First-principles data

Within HSE06 on r²SCAN geometries, a Zn atom (bonded to 4 O; 2.80 Å from the defect) at interstitial H (charge -1; as a hydroxyl; nearest metals Ga at 2.4 Å, Ga at 2.6 Å, Ga at 2.6 Å, Zn at 2.7 Å and Zn at 2.8 Å) in amorphous phase of In-Ga-Zn-O with 1:1:4 cation stoichiometry (remark: such values missed their lab check; a learned potential made the glass; it may ionize in a larger cell; metals trap two of the electrons, and in HSE06 such forms are almost never as stable as charge +1; includes a lasting rearrangement of the glass) is found to have a zinc-67 quadrupolar coupling C_Q of 24.1 MHz.
A Zn atom (bonded to 3 O; to 4 O without the defect; 2.09 Å from the defect) at an O vacancy (charge +2; the missing O was bonded to 4 Zn; nearest metals Zn at 2.0 Å, Zn at 2.1 Å, Zn at 2.3 Å, Zn at 2.5 Å and Zn at 3.5 Å) in non-crystalline In-Zn oxide of metal composition In:Zn = 1:2 was studied in r2SCAN (remark: such values missed their lab check; a learned potential made the glass; includes a lasting rearrangement of the glass), where its zinc-67 quadrupolar coupling C_Q equals 52.8 MHz and its η (EFG) equals 0.61.
A Zn atom (bonded to 4 O; 3.53 Å from the defect) at an O vacancy holding one H (charge +1; as H on metal; the missing O was bonded to 1 In and 3 Zn; nearest metals Zn at 2.0 Å, Zn at 2.1 Å, In at 2.4 Å, Zn at 2.8 Å and Zn at 3.4 Å) in non-crystalline In-Zn oxide of metal composition In:Zn = 1:3 was studied in LAK on r²SCAN geometries (remark: such values missed their lab check; a learned potential made the glass), where its zinc-67 quadrupolar coupling C_Q equals 16.5 MHz.
A Zn atom (neighbours O at 1.89, 1.98, 2.04 and 2.07 Å; nearest metal Ga at 2.70 Å; 3.66 Å from the defect) at an O vacancy (charge +2; the missing O was bonded to 2 In and 1 Ga; nearest metals In at 2.3 Å, In at 2.3 Å, Ga at 3.2 Å, Ga at 3.3 Å and Ga at 3.3 Å) in amorphous phase of In-Ga-Zn-O with 1:1:2 cation stoichiometry was studied in HSE06 on r²SCAN geometries (remark: such values missed their lab check; a learned potential made the glass; includes a lasting rearrangement of the glass), where its zinc-67 quadrupolar coupling C_Q equals -26.1 MHz and its η (EFG) equals 0.63.
Within HSE06 on r²SCAN geometries, a Zn atom (bonded to 4 O; 2.59 Å from the defect) at an O vacancy with one H 2.1 Å away (charge -1; as H on metal; the missing O was bonded to 1 Ga and 2 Zn; the metals nearest to the vacant site are Ga at 1.4 Å, Zn at 1.7 Å, Zn at 1.7 Å, Zn at 2.9 Å and Ga at 3.2 Å) in non-crystalline Ga-Zn oxide of metal composition Ga:Zn = 1:5 (remark: such values missed their lab check; a learned potential made the glass; metals trap two of the electrons, and in HSE06 such forms are almost never as stable as charge +1) is found to have a zinc-67 quadrupolar coupling C_Q of -17.9 MHz.
A Zn atom (with a share of the trapped electrons; neighbours O at 1.96, 2.01 and 2.21 Å; nearest metal Ga at 2.38 Å; 1.82 Å from the defect) at an O vacancy with one H 4.0 Å away (charge -1; as H on metal; the missing O was bonded to 2 Ga and 2 Zn; the metals nearest to the vacant site are Ga at 1.3 Å, Zn at 1.8 Å, Zn at 2.1 Å, Zn at 3.2 Å and Zn at 3.4 Å) in non-crystalline Ga-Zn oxide of metal composition Ga:Zn = 1:1 was studied in HSE06 on r²SCAN geometries (remark: such values missed their lab check; a learned potential made the glass; metals trap two of the electrons), where its zinc-67 quadrupolar coupling C_Q equals 22.2 MHz and its η (EFG) equals 0.74.
Within r²SCAN with semicore states, a Zn atom (bonded to 4 O at 1.91 to 2.03 Å) (the higher in coupling of 2 such) in amorphous Ga-Zn oxide (Ga:Zn = 2:1) (defect-free, quenched sample 4) (remark: such values missed their lab check; a learned potential made the glass) is found to have a zinc-67 quadrupolar coupling C_Q of 24.4 MHz.
A Zn atom (bonded to 4 O at 1.88 to 2.11 Å) in amorphous phase of In-Ga-Zn-O with 3:1:1 cation stoichiometry (defect-free, quenched sample 8) was studied in r²SCAN with semicore states (remark: such values missed their lab check; a learned potential made the glass), where its zinc-67 quadrupolar coupling C_Q equals 28.8 MHz.